DFT results

attack by H2O2, with retention of its O–O bond, that ruptures the Sn–O bond of a Sn(OH)F2-OSn(OH)3 cluster representing SnO2 in aqueous medium, microsolvated by 3 extra waters, 1 mol/L etchant, metal binds the entering ligand first
functional: LC-ωPBE-D3(BJ)/SMD//B3LYP-D4
remark: this method missed its lab check; no saddle was found, so a constrained structure stands in for it; includes the metal's uptake of water; the metal may hold too few waters; forms with a further bridge, which can be much lower, were left out
G_rel of transition state 2 (H transfer and Sn–O bond rupture, 25 °C, zero at the isolated reactants): -71.9 kJ/mol

breaking of the silicon–germanium bond of SiH(GeH3)2-GeH3, a cluster mimicking SiGe, by the F⁻ anion with the NH4⁺ cation in water, microsolvated by 3 additional H2O, c(preassociated etchant) = 1 mol/L, associative path
functional: LC-ωPBE-D3(BJ)/SMD//B3LYP-D4
remark: this method missed its lab check; no saddle was found, so a constrained structure stands in for it
ΔG(isolated reactants → transition state 2) for cleavage of the Si–Ge bond at 25 °C: 108.9 kJ/mol

OH⁻-mediated Si–N bond breaking in the Si(NH2)3-NH2 cluster model of silicon nitride in water, explicit solvation by 4 further H2O, 1 mol dm⁻³ etchant, by an associative mechanism
functional: ωB97M-V/C-PCM//B3LYP-D4
remark: this method missed its lab check; in ωB97M-V/SMD it lies below a neighboring minimum, so is no barrier from that side
relative free energy of the second transition structure (H transfer) at 25 °C, with the sum of the isolated reactants set to zero: 46.3 kJ/mol

breaking of the V-O bond in a cluster model of V2O5, VO(OH)2-OVO(OH)2, on reaction with F⁻ in the aqueous phase, microsolvated by 3 extra waters, 1 mol/L etchant, metal binds the entering ligand first
functional: PBE0-D3(BJ)/SMD//B3LYP-D4
remark: this method missed its lab check; the vibrations don't confirm a saddle; includes the metal's uptake of water; the metal may hold too few waters; forms with a further bridge, which can be much lower, were left out
ΔG(isolated reactants → transition state 2) for cleavage of the V–O bond at 25 °C: 26.9 kJ/mol